DFT results

KBaBi (space group P6₃/mmc, no. 194); r²SCAN+rVV10; ρ_calc 5.34 g cm⁻³; atomisation energy per atom 2.84 eV/atom
CsMnFeS₃ (space group C222₁, no. 20); r²SCAN+rVV10; ρ_calc 3.92 g cm⁻³; atomisation energy per atom 4.11 eV/atom
Rb4OIBr (space group I4mm); r²SCAN+rVV10; ρ_calc 3.61 g cm⁻³; energy relative to competing phases 15 meV/atom; atomisation energy per atom 2.85 eV/atom
NbVSi (space group P-62m, no. 189); r2SCAN; ρ_calc 6.40 g cm⁻³; energy relative to competing phases 50 meV/atom; atomisation energy per atom 5.92 eV/atom; DOS at the Fermi level 0.24 per eV per atom
Li₆TeS₂ (space group Immm, no. 71); PBE; ρ_calc 2.41 g cm⁻³; atomisation energy per atom 3.24 eV/atom
CS₃Cl₄ (space group P-1, no. 2); r²SCAN+D4; ρ_calc 1.81 g cm⁻³; energy relative to competing phases 185 meV/atom
NaLa₃Fe₄O₁₂ (space group I4/mmm, no. 139); r2SCAN; ρ_calc 6.18 g cm⁻³; energy relative to competing phases 4 meV/atom; atomisation energy per atom 5.74 eV/atom; DOS at the Fermi level 0.09 per eV per atom
Na₃Nb₃O₆(BO₃)₂ (space group Pc, no. 7); r2SCAN; ρ_calc 3.94 g cm⁻³; energy relative to competing phases 21 meV/atom; atomisation energy per atom 6.14 eV/atom